Relaxed structures from a DFT study of Mn at the coincidence interface of Mo(110) with N-terminated wurtzite AlN(000-1)

They can include metastable forms and reference structures, such as a clean host or a free molecule. Learned potentials proposed many of the starting structures, and made any amorphous part.

A periodic cell (Al40MnMo71N40, net moment 3.2 μB), relaxed in r2SCAN with the first 32 atoms held:
152
Lattice="-2.7286 7.7175 0 -10.9142 0 0 -1.0442 -0.6612 23.7837" pbc="T T T"
N -10.884 4.419 20.343
N -5.427 4.419 20.343
N -8.123 -0.19 20.369
N -2.667 -0.19 20.369
N -10.875 1.337 20.422
N -5.418 1.337 20.422
N -8.164 2.907 20.392
N -2.707 2.907 20.392
N -13.583 5.993 20.377
N -8.126 5.993 20.377
Al -9.059 1.349 21.027
Al -3.602 1.349 21.027
Al -11.819 2.879 21.017
Al -6.362 2.879 21.017
Al -9.093 4.477 21.002
Al -3.636 4.477 21.002
Al -11.752 5.965 21.004
Al -6.295 5.965 21.004
Al -11.789 -0.212 21.061
Al -6.333 -0.212 21.061
Mo -10.664 1.088 23.52
Mo -5.207 1.088 23.52
Mo -7.94 1.014 23.633
Mo -2.483 1.014 23.633
Mo -8.805 3.602 23.628
Mo -3.348 3.602 23.628
Mo -9.786 6.134 23.608
Mo -4.329 6.134 23.608
Mo -11.526 3.683 23.651
Mo -6.069 3.683 23.651
Mo -12.526 6.201 23.652
Mo -7.07 6.201 23.652
Mo -10.526 0.441 2.018
Mo -7.809 0.433 1.998
Mo -5.068 0.441 2.02
Mo -2.352 0.436 1.998
Mo -11.417 2.995 2.008
Mo -8.707 2.989 2.014
Mo -5.961 2.994 2.01
Mo -3.251 2.989 2.014
Mo -12.352 5.568 2.028
Mo -9.605 5.586 2.035
Mo -6.892 5.569 2.031
Mo -4.148 5.585 2.038
Mo -9.612 1.716 4.236
Mo -4.154 1.713 4.243
Mo -10.523 4.286 4.25
Mo -7.799 4.293 4.249
Mo -2.337 4.292 4.244
Mo -8.708 6.87 4.247
Mo -3.253 6.869 4.242
Mo -6.886 1.72 4.25
Mo -1.433 1.718 4.251
Mo -5.059 4.286 4.257
Mo -11.435 6.866 4.252
Mo -5.979 6.864 4.252
Mo -10.525 0.437 6.485
Mo -7.801 0.44 6.474
Mo -5.064 0.437 6.489
Mo -2.334 0.434 6.485
Mo -11.435 3.014 6.454
Mo -8.703 3.013 6.487
Mo -5.982 3.009 6.457
Mo -3.242 3.006 6.491
Mo -12.341 5.576 6.469
Mo -9.619 5.587 6.484
Mo -6.877 5.578 6.469
Mo -4.161 5.578 6.488
Mo -9.648 1.736 8.679
Mo -6.909 1.716 8.733
Mo -4.189 1.731 8.697
Mo -1.448 1.711 8.739
Mo -10.521 4.309 8.696
Mo -7.805 4.294 8.678
Mo -5.05 4.308 8.689
Mo -2.331 4.287 8.689
Mo -8.691 6.844 8.689
Mo -11.409 6.886 8.733
Mo -3.218 6.853 8.705
Mo -5.957 6.882 8.751
Mo -7.804 0.496 10.84
Mo -10.535 0.406 10.884
Mn -5.086 0.39 10.884
Mo -2.254 0.481 10.868
Mo -3.42 2.94 10.905
Mo -11.52 3.016 10.903
Mo -8.847 3.034 10.902
Mo -6.114 3.066 10.898
Mo -4.053 5.496 10.909
Mo -12.199 5.618 10.89
Mo -9.501 5.582 10.919
Mo -6.71 5.555 10.891
N -6.375 -0.216 12.781
N -0.907 -0.179 12.81
N -9.037 1.333 12.768
N -3.559 1.357 12.774
N -9.076 4.4 12.874
N -3.622 4.409 12.881
N -11.77 2.899 13.024
N -6.312 2.873 13.013
N -11.831 5.942 13.01
N -6.372 5.953 12.994
Al -8.164 -0.228 13.492
Al -2.71 -0.212 13.494
Al -5.4 1.325 13.461
Al -10.869 1.358 13.491
Al -8.107 2.874 13.529
Al -2.647 2.89 13.536
Al -10.871 4.426 13.529
Al -5.418 4.418 13.52
Al -13.627 5.967 13.488
Al -8.168 5.96 13.487
N -8.139 -0.187 15.381
N -2.683 -0.187 15.38
N -10.853 1.33 15.381
N -5.395 1.32 15.363
N -8.149 2.881 15.404
N -2.692 2.887 15.411
N -10.86 4.433 15.428
N -5.407 4.429 15.419
N -13.623 5.981 15.385
N -8.163 5.976 15.381
Al -6.335 -0.2 15.991
Al -0.88 -0.196 15.995
Al -9.064 1.341 16.011
Al -3.609 1.343 16.006
Al -11.785 2.881 15.991
Al -6.325 2.872 15.98
Al -9.064 4.433 16.007
Al -3.61 4.437 16.006
Al -11.801 5.979 15.975
Al -6.343 5.976 15.974
N -11.798 -0.191 17.88
N -6.34 -0.193 17.878
N -9.077 1.348 17.898
N -3.622 1.348 17.895
N -11.804 2.874 17.887
N -6.346 2.872 17.88
N -9.064 4.439 17.891
N -3.61 4.441 17.89
N -11.801 5.985 17.869
N -6.343 5.984 17.867
Al -8.142 -0.196 18.485
Al -2.686 -0.196 18.485
Al -10.881 1.34 18.509
Al -5.424 1.339 18.508
Al -8.154 2.895 18.495
Al -2.699 2.896 18.495
Al -10.884 4.431 18.463
Al -5.428 4.429 18.462
Al -13.601 5.987 18.487
Al -8.143 5.986 18.486

A periodic cell (Al40MnMo71N40, net moment 2.7 μB), relaxed in r2SCAN with the first 32 atoms held:
152
Lattice="-2.7286 7.7175 0 -10.9142 0 0 -1.0442 -0.6612 23.7837" pbc="T T T"
N -10.884 4.419 20.343
N -5.427 4.419 20.343
N -8.123 -0.19 20.369
N -2.667 -0.19 20.369
N -10.875 1.337 20.422
N -5.418 1.337 20.422
N -8.164 2.907 20.392
N -2.707 2.907 20.392
N -13.583 5.993 20.377
N -8.126 5.993 20.377
Al -9.059 1.349 21.027
Al -3.602 1.349 21.027
Al -11.819 2.879 21.017
Al -6.362 2.879 21.017
Al -9.093 4.477 21.002
Al -3.636 4.477 21.002
Al -11.752 5.965 21.004
Al -6.295 5.965 21.004
Al -11.789 -0.212 21.061
Al -6.333 -0.212 21.061
Mo -10.664 1.088 23.52
Mo -5.207 1.088 23.52
Mo -7.94 1.014 23.633
Mo -2.483 1.014 23.633
Mo -8.805 3.602 23.628
Mo -3.348 3.602 23.628
Mo -9.786 6.134 23.608
Mo -4.329 6.134 23.608
Mo -11.526 3.683 23.651
Mo -6.069 3.683 23.651
Mo -12.526 6.201 23.652
Mo -7.07 6.201 23.652
Mo -10.529 0.437 2.017
Mo -7.812 0.429 1.998
Mo -5.074 0.436 2.023
Mo -2.357 0.429 1.997
Mo -11.423 2.989 2.009
Mo -8.712 2.987 2.017
Mo -5.965 2.989 2.012
Mo -3.256 2.988 2.015
Mo -12.353 5.564 2.033
Mo -9.609 5.579 2.04
Mo -6.896 5.563 2.032
Mo -4.154 5.581 2.04
Mo -9.614 1.708 4.237
Mo -4.158 1.706 4.245
Mo -1.437 1.717 4.249
Mo -2.345 4.283 4.244
Mo -8.715 6.861 4.244
Mo -3.262 6.863 4.247
Mo -6.894 1.716 4.255
Mo -10.523 4.281 4.258
Mo -7.799 4.285 4.252
Mo -5.07 4.281 4.259
Mo -11.442 6.86 4.252
Mo -5.987 6.859 4.256
Mo -10.535 0.43 6.486
Mo -7.796 0.426 6.484
Mo -5.082 0.432 6.486
Mo -2.35 0.417 6.485
Mo -11.446 2.995 6.451
Mo -8.707 3.002 6.491
Mo -5.986 3.004 6.466
Mo -3.26 3.001 6.499
Mo -12.349 5.567 6.468
Mo -9.624 5.567 6.488
Mo -6.895 5.567 6.483
Mo -4.165 5.566 6.484
Mo -9.653 1.716 8.685
Mo -6.925 1.702 8.725
Mo -4.188 1.72 8.679
Mo -1.469 1.708 8.729
Mo -10.531 4.299 8.694
Mo -7.793 4.281 8.736
Mo -5.09 4.317 8.742
Mo -2.341 4.278 8.683
Mo -8.677 6.834 8.734
Mo -3.237 6.845 8.7
Mo -11.426 6.87 8.719
Mo -5.954 6.892 8.73
Mo -10.596 0.385 10.867
Mo -5.173 0.406 10.883
Mo -7.767 0.458 10.857
Mo -2.308 0.468 10.855
Mo -6.051 2.927 10.903
Mo -11.544 2.995 10.897
Mo -8.862 2.975 10.889
Mo -3.405 2.996 10.908
Mo -9.596 5.479 10.882
Mo -4.051 5.499 10.905
Mo -12.221 5.597 10.878
Mn -6.718 5.624 11.003
N -6.36 -0.177 12.81
N -0.905 -0.179 12.809
N -9.027 1.337 12.763
N -3.565 1.345 12.762
N -9.064 4.412 12.849
N -3.618 4.403 12.885
N -11.766 2.894 13.024
N -6.314 2.905 13.016
N -11.823 5.949 13.004
N -6.349 5.962 12.97
Al -8.163 -0.219 13.499
Al -2.701 -0.21 13.5
Al -10.859 1.355 13.483
Al -5.403 1.364 13.483
Al -8.106 2.887 13.521
Al -2.643 2.888 13.533
Al -10.864 4.427 13.516
Al -5.412 4.434 13.521
Al -13.621 5.967 13.484
Al -8.153 5.971 13.462
N -8.134 -0.183 15.382
N -2.679 -0.183 15.382
N -10.846 1.33 15.377
N -5.389 1.335 15.375
N -8.147 2.887 15.398
N -2.688 2.886 15.408
N -10.854 4.435 15.417
N -5.404 4.438 15.419
N -13.618 5.982 15.381
N -8.155 5.982 15.365
Al -6.328 -0.195 15.987
Al -0.873 -0.194 15.994
Al -9.059 1.346 16.01
Al -3.603 1.347 16.012
Al -11.778 2.882 15.985
Al -6.325 2.883 15.983
Al -9.059 4.441 16.001
Al -3.606 4.439 16.004
Al -11.795 5.98 15.972
Al -6.34 5.982 15.976
N -11.795 -0.19 17.879
N -6.336 -0.191 17.875
N -9.074 1.351 17.897
N -3.618 1.35 17.898
N -11.801 2.876 17.883
N -6.346 2.876 17.881
N -9.062 4.443 17.886
N -3.607 4.442 17.889
N -11.798 5.986 17.866
N -6.342 5.987 17.867
Al -8.14 -0.195 18.484
Al -2.683 -0.194 18.486
Al -10.878 1.342 18.509
Al -5.422 1.341 18.508
Al -8.153 2.898 18.495
Al -2.696 2.898 18.495
Al -10.882 4.433 18.462
Al -5.426 4.432 18.462
Al -13.598 5.988 18.486
Al -8.141 5.989 18.487

A periodic cell (Al40MnMo71N40, net moment 2.8 μB), relaxed in r2SCAN with the first 32 atoms held:
152
Lattice="-2.7286 7.7175 0 -10.9142 0 0 -1.0442 -0.6612 23.7837" pbc="T T T"
N -10.884 4.419 20.343
N -5.427 4.419 20.343
N -8.123 -0.19 20.369
N -2.667 -0.19 20.369
N -10.875 1.337 20.422
N -5.418 1.337 20.422
N -8.164 2.907 20.392
N -2.707 2.907 20.392
N -13.583 5.993 20.377
N -8.126 5.993 20.377
Al -9.059 1.349 21.027
Al -3.602 1.349 21.027
Al -11.819 2.879 21.017
Al -6.362 2.879 21.017
Al -9.093 4.477 21.002
Al -3.636 4.477 21.002
Al -11.752 5.965 21.004
Al -6.295 5.965 21.004
Al -11.789 -0.212 21.061
Al -6.333 -0.212 21.061
Mo -10.664 1.088 23.52
Mo -5.207 1.088 23.52
Mo -7.94 1.014 23.633
Mo -2.483 1.014 23.633
Mo -8.805 3.602 23.628
Mo -3.348 3.602 23.628
Mo -9.786 6.134 23.608
Mo -4.329 6.134 23.608
Mo -11.526 3.683 23.651
Mo -6.069 3.683 23.651
Mo -12.526 6.201 23.652
Mo -7.07 6.201 23.652
Mo -10.523 0.44 2.017
Mo -7.805 0.433 1.999
Mo -5.067 0.439 2.023
Mo -2.349 0.433 1.997
Mo -11.414 2.993 2.011
Mo -8.703 2.988 2.018
Mo -5.958 2.993 2.01
Mo -3.248 2.989 2.018
Mo -12.346 5.567 2.029
Mo -9.6 5.581 2.037
Mo -6.889 5.568 2.034
Mo -4.145 5.582 2.038
Mo -9.6 1.711 4.243
Mo -4.149 1.712 4.239
Mo -2.336 4.286 4.249
Mo -11.429 6.86 4.25
Mo -3.247 6.866 4.243
Mo -6.881 1.719 4.257
Mo -1.424 1.715 4.253
Mo -10.514 4.285 4.255
Mo -7.789 4.287 4.251
Mo -5.059 4.283 4.259
Mo -8.705 6.868 4.25
Mo -5.974 6.859 4.252
Mo -10.512 0.43 6.486
Mo -7.783 0.436 6.485
Mo -5.056 0.428 6.484
Mo -2.335 0.432 6.483
Mo -11.425 3.004 6.451
Mo -8.699 3.008 6.493
Mo -5.97 3.003 6.466
Mo -3.239 3.006 6.487
Mo -12.331 5.575 6.469
Mo -9.604 5.573 6.495
Mo -6.876 5.568 6.479
Mo -4.159 5.572 6.481
Mo -9.636 1.723 8.691
Mo -6.907 1.702 8.739
Mo -4.188 1.731 8.72
Mo -1.444 1.713 8.716
Mo -10.515 4.306 8.697
Mo -7.764 4.269 8.742
Mo -5.051 4.299 8.737
Mo -2.321 4.285 8.671
Mo -8.679 6.847 8.701
Mo -11.397 6.877 8.731
Mo -5.943 6.879 8.725
Mo -3.217 6.851 8.702
Mo -10.572 0.402 10.873
Mo -5.087 0.376 10.882
Mo -7.715 0.48 10.859
Mo -2.275 0.474 10.857
Mo -11.551 3.014 10.906
Mo -8.898 2.977 10.909
Mo -3.327 2.97 10.886
Mo -9.54 5.504 10.91
Mo -4.084 5.489 10.874
Mo -12.2 5.61 10.871
Mo -6.756 5.691 10.882
Mn -6.14 2.998 11.019
N -3.589 1.344 12.732
N -6.374 -0.171 12.82
N -0.916 -0.167 12.817
N -9.037 1.345 12.753
N -9.089 4.412 12.873
N -3.647 4.407 12.86
N -11.784 2.903 13.03
N -6.331 2.898 12.999
N -11.841 5.957 13.004
N -6.38 5.95 13.011
Al -8.179 -0.213 13.495
Al -2.719 -0.215 13.49
Al -10.875 1.363 13.485
Al -5.423 1.366 13.484
Al -8.117 2.893 13.526
Al -2.666 2.896 13.523
Al -10.887 4.436 13.525
Al -5.434 4.426 13.522
Al -13.642 5.971 13.472
Al -8.178 5.973 13.487
N -8.149 -0.179 15.381
N -2.692 -0.177 15.377
N -10.857 1.335 15.377
N -5.402 1.337 15.374
N -8.157 2.889 15.402
N -2.704 2.888 15.399
N -10.87 4.439 15.423
N -5.416 4.434 15.42
N -13.633 5.982 15.375
N -8.174 5.985 15.382
Al -6.344 -0.191 15.991
Al -0.885 -0.192 15.989
Al -9.071 1.349 16.012
Al -3.615 1.349 16.011
Al -11.793 2.884 15.983
Al -6.336 2.884 15.99
Al -9.074 4.441 16.006
Al -3.618 4.441 16.003
Al -11.811 5.984 15.971
Al -6.351 5.984 15.97
N -11.802 -0.189 17.876
N -6.344 -0.188 17.878
N -9.082 1.352 17.898
N -3.625 1.352 17.897
N -11.81 2.877 17.881
N -6.352 2.877 17.885
N -9.07 4.443 17.89
N -3.613 4.443 17.888
N -11.806 5.989 17.866
N -6.348 5.988 17.865
Al -8.147 -0.193 18.485
Al -2.689 -0.193 18.485
Al -10.886 1.343 18.507
Al -5.428 1.342 18.51
Al -8.16 2.899 18.497
Al -2.703 2.899 18.495
Al -10.89 4.434 18.461
Al -5.432 4.434 18.462
Al -13.605 5.99 18.486
Al -8.147 5.99 18.486

A periodic cell (Al40MnMo71N40, net moment 3.3 μB), relaxed in r2SCAN with the first 32 atoms held:
152
Lattice="-2.7286 7.7175 0 -10.9142 0 0 -1.0442 -0.6612 23.7837" pbc="T T T"
N -10.884 4.419 20.343
N -5.427 4.419 20.343
N -8.123 -0.19 20.369
N -2.667 -0.19 20.369
N -10.875 1.337 20.422
N -5.418 1.337 20.422
N -8.164 2.907 20.392
N -2.707 2.907 20.392
N -13.583 5.993 20.377
N -8.126 5.993 20.377
Al -9.059 1.349 21.027
Al -3.602 1.349 21.027
Al -11.819 2.879 21.017
Al -6.362 2.879 21.017
Al -9.093 4.477 21.002
Al -3.636 4.477 21.002
Al -11.752 5.965 21.004
Al -6.295 5.965 21.004
Al -11.789 -0.212 21.061
Al -6.333 -0.212 21.061
Mo -10.664 1.088 23.52
Mo -5.207 1.088 23.52
Mo -7.94 1.014 23.633
Mo -2.483 1.014 23.633
Mo -8.805 3.602 23.628
Mo -3.348 3.602 23.628
Mo -9.786 6.134 23.608
Mo -4.329 6.134 23.608
Mo -11.526 3.683 23.651
Mo -6.069 3.683 23.651
Mo -12.526 6.201 23.652
Mo -7.07 6.201 23.652
Mo -10.518 0.45 2.017
Mo -7.801 0.441 1.999
Mo -5.06 0.449 2.018
Mo -2.344 0.442 1.999
Mo -11.411 3.003 2.01
Mo -8.698 2.997 2.017
Mo -5.952 3.001 2.01
Mo -3.242 2.997 2.018
Mo -12.343 5.576 2.028
Mo -9.596 5.592 2.037
Mo -6.883 5.575 2.03
Mo -4.14 5.592 2.04
Mo -9.598 1.726 4.238
Mo -4.139 1.728 4.246
Mo -11.421 6.878 4.248
Mo -8.694 6.878 4.24
Mo -3.237 6.878 4.245
Mo -6.869 1.731 4.255
Mo -1.416 1.731 4.251
Mo -10.51 4.3 4.255
Mo -7.78 4.303 4.25
Mo -5.048 4.298 4.256
Mo -2.325 4.301 4.252
Mo -5.967 6.878 4.256
Mo -10.505 0.453 6.489
Mo -7.772 0.454 6.474
Mo -5.042 0.455 6.491
Mo -2.313 0.451 6.478
Mo -11.414 3.027 6.458
Mo -8.683 3.028 6.483
Mo -5.956 3.03 6.465
Mo -3.224 3.027 6.494
Mo -12.324 5.593 6.474
Mo -9.596 5.604 6.485
Mo -6.854 5.593 6.476
Mo -4.144 5.598 6.484
Mo -9.61 1.748 8.677
Mo -6.883 1.739 8.728
Mo -4.158 1.735 8.705
Mo -1.437 1.741 8.736
Mo -10.497 4.334 8.691
Mo -7.778 4.316 8.682
Mo -5.021 4.317 8.732
Mo -2.299 4.326 8.688
Mo -11.376 6.907 8.738
Mo -8.661 6.875 8.7
Mo -5.923 6.897 8.727
Mo -3.204 6.878 8.706
Mo -10.503 0.458 10.886
Mo -7.732 0.507 10.863
Mo -5 0.462 10.884
Mo -2.258 0.466 10.874
Mo -11.468 3.013 10.886
Mo -6.112 3.034 10.903
Mo -8.809 3.06 10.869
Mn -3.372 3.067 10.879
Mo -12.185 5.649 10.889
Mo -9.493 5.571 10.911
Mo -6.726 5.63 10.9
Mo -4.092 5.631 10.937
N -6.392 -0.204 12.797
N -0.931 -0.196 12.812
N -9.058 1.323 12.767
N -3.618 1.286 12.781
N -9.099 4.399 12.878
N -3.637 4.412 12.851
N -11.812 2.891 12.987
N -6.326 2.882 13.027
N -11.85 5.943 13.008
N -6.389 5.931 13.016
Al -8.189 -0.231 13.497
Al -2.737 -0.238 13.511
Al -5.435 1.333 13.494
Al -10.899 1.351 13.484
Al -8.127 2.874 13.523
Al -2.704 2.865 13.487
Al -10.899 4.417 13.515
Al -5.426 4.414 13.523
Al -13.642 5.955 13.494
Al -8.186 5.954 13.492
N -8.155 -0.193 15.384
N -2.695 -0.197 15.393
N -10.871 1.325 15.372
N -5.415 1.317 15.383
N -8.166 2.875 15.401
N -2.713 2.873 15.381
N -10.88 4.422 15.416
N -5.417 4.423 15.423
N -13.635 5.972 15.387
N -8.18 5.971 15.386
Al -6.351 -0.206 15.999
Al -0.892 -0.204 15.996
Al -9.08 1.337 16.008
Al -3.622 1.336 16.006
Al -11.808 2.873 15.979
Al -6.343 2.871 15.985
Al -9.083 4.426 16.003
Al -3.62 4.424 16.002
Al -11.813 5.971 15.974
Al -6.356 5.968 15.978
N -11.804 -0.195 17.881
N -6.349 -0.197 17.883
N -9.087 1.345 17.896
N -3.629 1.345 17.896
N -11.816 2.87 17.879
N -6.357 2.87 17.884
N -9.075 4.435 17.888
N -3.615 4.434 17.888
N -11.808 5.98 17.868
N -6.352 5.979 17.87
Al -8.151 -0.199 18.485
Al -2.693 -0.199 18.484
Al -10.889 1.337 18.508
Al -5.431 1.336 18.508
Al -8.163 2.892 18.495
Al -2.707 2.892 18.496
Al -10.893 4.426 18.461
Al -5.434 4.426 18.462
Al -13.607 5.982 18.486
Al -8.151 5.981 18.487

A periodic cell (Al40MnMo71N40, net moment 3.4 μB), relaxed in r2SCAN with the first 32 atoms held:
152
Lattice="-2.7286 7.7175 0 -10.9142 0 0 -1.0442 -0.6612 23.7837" pbc="T T T"
N -10.884 4.419 20.343
N -5.427 4.419 20.343
N -8.123 -0.19 20.369
N -2.667 -0.19 20.369
N -10.875 1.337 20.422
N -5.418 1.337 20.422
N -8.164 2.907 20.392
N -2.707 2.907 20.392
N -13.583 5.993 20.377
N -8.126 5.993 20.377
Al -9.059 1.349 21.027
Al -3.602 1.349 21.027
Al -11.819 2.879 21.017
Al -6.362 2.879 21.017
Al -9.093 4.477 21.002
Al -3.636 4.477 21.002
Al -11.752 5.965 21.004
Al -6.295 5.965 21.004
Al -11.789 -0.212 21.061
Al -6.333 -0.212 21.061
Mo -10.664 1.088 23.52
Mo -5.207 1.088 23.52
Mo -7.94 1.014 23.633
Mo -2.483 1.014 23.633
Mo -8.805 3.602 23.628
Mo -3.348 3.602 23.628
Mo -9.786 6.134 23.608
Mo -4.329 6.134 23.608
Mo -11.526 3.683 23.651
Mo -6.069 3.683 23.651
Mo -12.526 6.201 23.652
Mo -7.07 6.201 23.652
Mo -10.53 0.432 2.018
Mo -7.811 0.427 1.999
Mo -5.072 0.43 2.015
Mo -2.355 0.426 1.999
Mo -11.423 2.986 2.007
Mo -8.713 2.981 2.015
Mo -5.963 2.985 2.006
Mo -3.254 2.982 2.018
Mo -12.353 5.562 2.031
Mo -9.61 5.575 2.038
Mo -6.895 5.559 2.031
Mo -4.151 5.576 2.038
Mo -9.617 1.703 4.235
Mo -6.894 1.702 4.245
Mo -4.16 1.703 4.242
Mo -7.795 4.274 4.247
Mo -2.344 4.276 4.246
Mo -8.713 6.855 4.241
Mo -5.983 6.851 4.247
Mo -3.257 6.852 4.25
Mo -1.432 1.704 4.255
Mo -10.526 4.274 4.257
Mo -5.068 4.274 4.257
Mo -11.446 6.851 4.254
Mo -10.535 0.413 6.49
Mo -7.803 0.415 6.473
Mo -5.072 0.413 6.486
Mo -2.348 0.415 6.481
Mo -11.45 2.988 6.464
Mo -8.709 2.984 6.487
Mo -5.978 2.99 6.462
Mo -3.245 2.985 6.481
Mo -12.351 5.552 6.48
Mo -9.626 5.556 6.474
Mo -6.894 5.559 6.466
Mo -4.168 5.558 6.486
Mo -9.649 1.701 8.687
Mo -6.927 1.688 8.731
Mo -4.191 1.702 8.694
Mo -1.466 1.696 8.723
Mo -10.514 4.278 8.688
Mo -7.801 4.262 8.677
Mo -5.081 4.265 8.67
Mo -2.361 4.275 8.721
Mo -8.693 6.834 8.694
Mo -5.945 6.841 8.748
Mo -3.232 6.846 8.725
Mo -11.414 6.851 8.729
Mo -10.621 0.366 10.875
Mo -5.156 0.354 10.881
Mo -7.752 0.452 10.866
Mo -2.321 0.478 10.873
Mo -8.866 2.938 10.898
Mo -3.379 2.862 10.885
Mo -11.53 2.989 10.916
Mo -6.078 2.994 10.895
Mo -9.539 5.462 10.881
Mn -4.042 5.456 10.947
Mo -12.145 5.59 10.888
Mo -6.798 5.601 10.874
N -6.365 -0.158 12.83
N -0.9 -0.152 12.812
N -9.021 1.358 12.768
N -3.569 1.357 12.77
N -9.078 4.421 12.877
N -3.622 4.431 12.855
N -11.773 2.91 13.024
N -6.309 2.915 13.013
N -11.835 5.966 13.013
N -6.367 5.964 12.976
Al -8.167 -0.204 13.506
Al -2.703 -0.206 13.498
Al -10.859 1.372 13.489
Al -5.406 1.375 13.487
Al -8.101 2.905 13.529
Al -2.656 2.919 13.525
Al -10.874 4.444 13.526
Al -5.407 4.449 13.514
Al -13.638 5.986 13.48
Al -8.168 5.983 13.478
N -8.138 -0.172 15.389
N -2.68 -0.174 15.381
N -10.847 1.344 15.381
N -5.391 1.345 15.379
N -8.146 2.898 15.405
N -2.691 2.9 15.404
N -10.86 4.445 15.425
N -5.404 4.448 15.417
N -13.623 5.993 15.381
N -8.16 5.993 15.378
Al -6.332 -0.183 15.992
Al -0.875 -0.183 15.994
Al -9.061 1.358 16.013
Al -3.604 1.358 16.009
Al -11.783 2.892 15.986
Al -6.324 2.894 15.986
Al -9.063 4.45 16.004
Al -3.609 4.45 16.005
Al -11.802 5.991 15.973
Al -6.342 5.99 15.975
N -11.796 -0.184 17.88
N -6.338 -0.184 17.879
N -9.076 1.357 17.9
N -3.619 1.356 17.897
N -11.804 2.882 17.884
N -6.346 2.882 17.884
N -9.064 4.448 17.889
N -3.608 4.447 17.89
N -11.801 5.993 17.868
N -6.343 5.993 17.868
Al -8.141 -0.189 18.484
Al -2.684 -0.189 18.485
Al -10.88 1.347 18.508
Al -5.422 1.347 18.507
Al -8.154 2.904 18.495
Al -2.697 2.903 18.495
Al -10.884 4.438 18.461
Al -5.427 4.438 18.463
Al -13.6 5.994 18.486
Al -8.142 5.994 18.486

A periodic cell (Al40MnMo71N40, net moment 3.4 μB), relaxed in r2SCAN with the first 32 atoms held:
152
Lattice="-2.7286 7.7175 0 -10.9142 0 0 -1.0442 -0.6612 23.7837" pbc="T T T"
N -10.884 4.419 20.343
N -5.427 4.419 20.343
N -8.123 -0.19 20.369
N -2.667 -0.19 20.369
N -10.875 1.337 20.422
N -5.418 1.337 20.422
N -8.164 2.907 20.392
N -2.707 2.907 20.392
N -13.583 5.993 20.377
N -8.126 5.993 20.377
Al -9.059 1.349 21.027
Al -3.602 1.349 21.027
Al -11.819 2.879 21.017
Al -6.362 2.879 21.017
Al -9.093 4.477 21.002
Al -3.636 4.477 21.002
Al -11.752 5.965 21.004
Al -6.295 5.965 21.004
Al -11.789 -0.212 21.061
Al -6.333 -0.212 21.061
Mo -10.664 1.088 23.52
Mo -5.207 1.088 23.52
Mo -7.94 1.014 23.633
Mo -2.483 1.014 23.633
Mo -8.805 3.602 23.628
Mo -3.348 3.602 23.628
Mo -9.786 6.134 23.608
Mo -4.329 6.134 23.608
Mo -11.526 3.683 23.651
Mo -6.069 3.683 23.651
Mo -12.526 6.201 23.652
Mo -7.07 6.201 23.652
Mo -10.531 0.437 2.019
Mo -7.814 0.429 1.998
Mo -5.074 0.434 2.019
Mo -2.356 0.428 1.997
Mo -11.422 2.988 2.006
Mo -8.71 2.986 2.015
Mo -5.965 2.987 2.006
Mo -3.254 2.985 2.017
Mo -12.354 5.565 2.027
Mo -9.612 5.578 2.039
Mo -6.898 5.563 2.028
Mo -4.152 5.579 2.039
Mo -9.622 1.707 4.242
Mo -6.894 1.71 4.249
Mo -4.16 1.706 4.235
Mo -10.529 4.282 4.249
Mo -7.801 4.277 4.239
Mo -2.341 4.279 4.249
Mo -11.445 6.858 4.247
Mo -8.712 6.859 4.246
Mo -3.259 6.859 4.241
Mo -1.437 1.71 4.254
Mo -5.074 4.282 4.256
Mo -5.986 6.857 4.254
Mo -10.53 0.42 6.481
Mo -7.804 0.424 6.475
Mo -5.079 0.43 6.484
Mo -2.348 0.422 6.474
Mo -11.451 2.991 6.466
Mo -8.715 2.999 6.483
Mo -5.983 2.995 6.458
Mo -3.263 2.999 6.482
Mo -12.354 5.566 6.477
Mo -9.629 5.564 6.474
Mo -6.892 5.57 6.478
Mo -4.162 5.567 6.48
Mo -9.654 1.704 8.693
Mo -6.93 1.703 8.719
Mo -4.182 1.705 8.706
Mo -1.456 1.725 8.69
Mo -10.527 4.295 8.7
Mo -7.806 4.269 8.678
Mo -5.067 4.296 8.692
Mo -2.353 4.274 8.692
Mo -8.701 6.849 8.71
Mo -5.974 6.84 8.709
Mo -11.42 6.865 8.718
Mo -3.26 6.854 8.732
Mo -10.535 0.363 10.889
Mo -5.179 0.391 10.871
Mo -7.771 0.468 10.869
Mn -2.34 0.493 10.851
Mo -11.558 2.983 10.896
Mo -8.843 2.975 10.893
Mo -6.096 3.005 10.912
Mo -3.431 3.03 10.909
Mo -9.568 5.48 10.881
Mo -4.064 5.487 10.917
Mo -12.201 5.602 10.889
Mo -6.756 5.586 10.857
N -6.364 -0.152 12.832
N -0.883 -0.19 12.824
N -9.026 1.342 12.767
N -3.579 1.359 12.788
N -9.074 4.416 12.87
N -3.615 4.414 12.887
N -11.775 2.886 13.012
N -6.314 2.916 13.028
N -11.818 5.948 13.011
N -6.35 5.983 12.96
Al -8.16 -0.216 13.509
Al -2.688 -0.185 13.483
Al -10.863 1.35 13.488
Al -5.397 1.377 13.495
Al -8.106 2.895 13.528
Al -2.652 2.885 13.537
Al -10.87 4.422 13.522
Al -5.414 4.449 13.523
Al -13.614 5.973 13.5
Al -8.16 5.988 13.463
N -8.137 -0.181 15.391
N -2.677 -0.177 15.377
N -10.847 1.336 15.38
N -5.392 1.342 15.388
N -8.148 2.89 15.405
N -2.687 2.892 15.412
N -10.857 4.434 15.422
N -5.404 4.446 15.421
N -13.614 5.982 15.393
N -8.155 5.988 15.367
Al -6.328 -0.189 15.99
Al -0.874 -0.191 15.993
Al -9.061 1.35 16.014
Al -3.603 1.35 16.011
Al -11.78 2.884 15.991
Al -6.325 2.89 15.987
Al -9.059 4.445 16
Al -3.606 4.442 16.008
Al -11.795 5.981 15.979
Al -6.339 5.992 15.973
N -11.795 -0.188 17.88
N -6.337 -0.188 17.878
N -9.075 1.353 17.9
N -3.617 1.352 17.899
N -11.801 2.878 17.887
N -6.346 2.88 17.885
N -9.062 4.446 17.887
N -3.608 4.443 17.892
N -11.797 5.987 17.871
N -6.342 5.991 17.867
Al -8.139 -0.193 18.484
Al -2.683 -0.192 18.485
Al -10.879 1.343 18.509
Al -5.422 1.344 18.506
Al -8.154 2.901 18.495
Al -2.697 2.9 18.495
Al -10.881 4.434 18.462
Al -5.427 4.435 18.463
Al -13.598 5.99 18.486
Al -8.141 5.991 18.486
